Simulation summary

BLYP predicts that a 2D sheet of monoclinic MoSSe [C2/m] (2 layers) has an E_vac − E_CBM of 3.71 eV.
DFT-PBEsol gives B at the C position in trigonal CO2 [P3121] (1 in 9) a substitution energy of -2.80 eV.
DFT-PBEsol gives the tetragonal TiMoN (110) surface [I41md] (4.4 Å film) a mean distance to the closest neighbouring atom of 1.949 Å, a z_max − z_min of the slab's atomic positions of 2.961 Å and a smallest interatomic separation of 1.875 Å.
DFT-PBEsol gives Ge at the Al position (6-fold site) in monoclinic ordered In0.5Ga0.5AlO3 [Cm] (1 in 6) a substitution energy of 4.83 eV.
DFT-PBEsol gives tetragonal NaHg2SI [P4/mmm] a theoretical band gap of 0.00 eV.
DFT-r2SCAN gives neutral C in an interstitial position in cubic LuH2 (24-atom cell, Lu-rich) an energy of formation of 1.36 eV.
MACE-MPA-0+D3(BJ) (machine-learned potential) predicts that a neutral Mg vacancy in rhombohedral ordered Mg0.5Zn0.5O [R-3m] (32-atom cell, from the pure elements) has an energy of formation of 6.34 eV.
SevenNet-0 (machine-learned potential) gives the rhombohedral RuNi (10-10) surface [R-3m] (6.0 Å film) a surface formation energy of 2.35 J m-2.
PET-OMat-S (machine-learned potential) predicts that a neutral S vacancy in trigonal SnPtS2Se2 [P-3m1] (24-atom cell, from the pure elements) (remark: doubtful: it includes the strain energy of another functional's geometry) has an energy of formation of 1.29 eV.
HSE06@PBE predicts that the (0001) surface of beta-Si3N4 [P63/m] (4.4 Å film) has an E_vac − E_CBM of 4.21 eV. As measured, Si3N4 (amorphous) has an electron affinity of 2 eV.
DFT-PBE gives the tetragonal MoCoNiCu (100) surface [I-4m2] (3.6 Å film) an electron work function of 4.52 eV.
DFT-PBEsol predicts that the orthorhombic SiO2 (010) surface [Pna21] (7.1 Å film) has an E_vac − E_VBM of 8.09 eV. When SiO2 (amorphous) is measured, the ionisation energy is 9.4 eV.
DFT-PBEsol predicts that the CaF2-type CoSi2 (111) surface (15.3 Å film) has a DOS within ~0.2 eV of EF of 0.459 states/eV per atom.
DFT-PBEsol predicts that the AlB2-type MoB2 (11-20) surface (7.6 Å film) has a surface formation energy of 2.61 J m-2.
LDA (VWN) predicts that a slab model of the (001) surface of AlN (about 10 Å thick, with Sc for the outermost Al) has a theoretical band gap of 0.30 eV.
LAK predicts that a neutral Te vacancy (site 7 of 9) in a sheet of Bi5SbTe9 (30-atom cell, from the pure elements) (remark: doubtful: it includes the strain energy of another functional's geometry) has an energy of formation of 1.17 eV.